Calculated properties

A F atom occupying a Te lattice site (F(Te)) in BiSb₃Te₆ [#166] (site 18h at 0.16 0.84 0.12, in the growth that favours it most) was studied in r2SCAN+rVV10 with HSE06 band edges (remark: further charges may be stable), where its midgap formation energy equals 1.48 eV.
BiCr₃(BO₃)₄(101̄1) surface [#155] (top layer O, then O and B, from the bulk band edges) was studied in r2SCAN+U, where its conduction band minimum below the vacuum level equals 3.44 eV.
CaCo₂As₂(1 0 1) surface [#139] (top layer a half-occupied layer of Ca, then Co) was studied in DFT (r2SCAN), where its isotropic part of the surface stress tensor (positive for tension) equals 0.2 N/m.
Within DFT (r2SCAN), NaCl-type YSe(1 1 0) surface (top layer a half-occupied layer of YSe, then YSe) is found to have a shift of the outer Y atoms toward the vacuum, relative to the slab midplane of -0.39 angstrom and a shift of the outer Se atoms toward the vacuum, relative to the slab midplane of 0.15 angstrom.
MgSc₅N₆(1 3 1) surface [#12] (top layer MgSc₅N₆, then MgSc₅N₆) was studied in DFT (r2SCAN), where its WF equals 4.55 eV.
A complex of a F atom occupying an O lattice site and a Sc atom occupying a Hf lattice site (F(O)–Sc(Hf)) in HfO₂ [#29] was studied in PBE0, where its complex binding energy for (F(O)–Sc(Hf))• from F(O)• + Sc(Hf)× (energy cost of separating the pair) equals 0.28 eV, its complex binding energy for (F(O)–Sc(Hf))× from F(O)• + Sc(Hf)′ (energy cost of separating the pair) equals 0.51 eV and its complex binding energy for (F(O)–Sc(Hf))′′ from F(O)′ + Sc(Hf)′ (energy cost of separating the pair) equals 0.25 eV.
Within r2SCAN+U, orthorhombic Sr₂VO₄(1 0 0) surface (top layer O, then Sr, SrO, SrO, VO, O, O, VO, SrO, SrO, Sr, O, SrO₂, V, O, O, V and SrO, from the bulk band edges) (remark: The ionisation energy lies outside the usual range, so it may be wrong) is found to have a valence band maximum below the vacuum level of 1.74 eV.
Within r2SCAN with HSE06 band edges, La on Pt's site in BaLa2PtO5 [P4/mbm] (in the growth that favours it most) (remark: further charges may be stable) is found to have a formation energy at the VBM for charge state +1 of 0.87 eV, a formation energy at the VBM for charge state 0 of 3.65 eV and a formation energy at the VBM for charge state -1 of 8.31 eV.
Within hybrid DFT (HSE06), the Pt self-interstitial (Ptᵢ) in Mg₂Pt₃O₈ [#12] is found to have a (2+/0) charge transition level above the VBM of 1.36 eV, a (2+/0) charge transition level below the CBM of 1.68 eV, a (0/1−) charge transition level above the VBM of 1.99 eV, a (0/1−) charge transition level below the CBM of 1.05 eV, a (1−/2−) charge transition level above the VBM of 2.67 eV and a (1−/2−) charge transition level below the CBM of 0.37 eV.
Within DFT (r2SCAN), ZrMn₆Sn₆(101̄1) surface [#191] (top layer 2 Sn, then 3 Mn) is found to have a shift of the outer Sn atoms toward the vacuum, relative to the slab midplane of 0.03 angstrom.
An isolated Si solute atom in Ti₃TaN₄ [#221] was studied in DFT (r2SCAN) (remark: it replaces Ta), where its enthalpy of solution at saturation equals 2.07 eV and its volume change equals -6.4 Å³ per solute atom.
Within hybrid DFT (HSE06), a Cl atom occupying an O lattice site (Cl(O)) in stibioclaudetite (SbAsO₃) [#14] (site 4e at 0.02 0.59 0.67) (remark: further charges may be stable) is found to have a (1+/1−) charge transition level above the VBM of 3.05 eV and a (1+/1−) charge transition level below the CBM of 1.45 eV.